Simulation summary

Compound  Space group  Case  Method  Remark  Core-level V 2p binding-energy shift (relative to vanadium (V, which isn't a vacancy) on Si's site at charge +1) [eV]  Final-state (screening) part of the V 2p shift (relative to vanadium (V, which isn't a vacancy) on Si's site at charge +1) [eV]
4H-SiC  P63mc  C on Si's site next to vanadium (V, which isn't a vacancy) on Si's site, 4H polytype, charge +1, on the Si site with 4 C at 1.88 to 1.89 Å and the Si site with 4 C at 1.89 to 1.90 Å, atom: V with 4 C at 1.91 to 1.97 Å, part of the defect  r2SCAN ΔSCF  such values missed their lab check, which had only other elements; less sure, as charge may have moved towards the hole  -0.07  -0.02